- Cs<sub>2</sub>CoU<sub>3</sub>O<sub>12</sub> (R-3m): r2SCAN+U Co–O nearest-neighbor distance 1.87 Å, U–O nearest-neighbor distance 1.98 Å, Cs–O nearest-neighbor distance 3.25 Å
- YAuSnSe<sub>3</sub> (Pnma): r2SCAN+rVV10 Au–Se nearest-neighbor distance 2.43 Å, Sn–Se nearest-neighbor distance 2.77 Å, Y–Se nearest-neighbor distance 2.81 Å
- Mg<sub>11</sub>Co<sub>2</sub> (I-43m): r²SCAN Mg–Co nearest-neighbor distance 2.82 Å, NN Mg–Mg separation 2.88 Å
- MnN (F-43m): r²SCAN Mn–N nearest-neighbor distance 1.92 Å
- Ti<sub>2</sub>CSe (R3m): r²SCAN Ti–C nearest-neighbor distance 2.14 Å, Ti–Se nearest-neighbor distance 2.62 Å
- Rh<sub>2</sub>MnSb (I4/mmm): r²SCAN Rh–Mn nearest-neighbor distance 2.73 Å, Rh–Sb nearest-neighbor distance 2.73 Å
- BaIrO<sub>3</sub> (Cmcm): r²SCAN Ir–O nearest-neighbor distance 2.00 Å, Ba–O nearest-neighbor distance 2.68 Å
- Ta<sub>3</sub>Ga (Cmcm): r²SCAN Ta–Ga nearest-neighbor distance 2.75 Å, NN Ta–Ta separation 2.80 Å
- HfPd<sub>6</sub>Ge (Cmmm): r²SCAN Pd–Ge nearest-neighbor distance 2.61 Å, Hf–Pd nearest-neighbor distance 2.71 Å, NN Pd–Pd separation 2.76 Å
- Li2ZrI6 (R-3): r2SCAN+rVV10 Zr–I nearest-neighbor distance 2.87 Å, Li–I nearest-neighbor distance 2.96 Å
- Sc<sub>3</sub>Mg<sub>3</sub>In<sub>2</sub> (Pm): r²SCAN Sc–In nearest-neighbor distance 2.99 Å, Mg–In nearest-neighbor distance 3.02 Å, NN Mg–Mg separation 3.06 Å, Sc–Mg nearest-neighbor distance 3.07 Å
- C<sub>10</sub>H<sub>13</sub>NO<sub>4</sub> (P-1): r2SCAN+rVV10 H–N nearest-neighbor distance 1.03 Å, C–H nearest-neighbor distance 1.08 Å, C–O nearest-neighbor distance 1.21 Å, C–N nearest-neighbor distance 1.33 Å, NN C–C separation 1.35 Å
- TiNi<sub>4</sub>Pt (F-43m): r²SCAN NN Ni–Ni separation 2.32 Å, Ni–Pt nearest-neighbor distance 2.73 Å, Ti–Ni nearest-neighbor distance 2.74 Å
- CaTi<sub>8</sub>S<sub>16</sub> (P-3m1): r2SCAN+rVV10 Ti–S nearest-neighbor distance 2.39 Å, Ca–S nearest-neighbor distance 2.79 Å
- Fr<sub>2</sub>EuInI<sub>6</sub> (Fm-3m): r2SCAN+rVV10 In–I nearest-neighbor distance 3.09 Å, Eu–I nearest-neighbor distance 3.12 Å, Fr–I nearest-neighbor distance 4.39 Å
- HgSb<sub>2</sub>I<sub>6</sub> (P-31m): r2SCAN+rVV10 Sb–I nearest-neighbor distance 3.04 Å, Hg–I nearest-neighbor distance 3.54 Å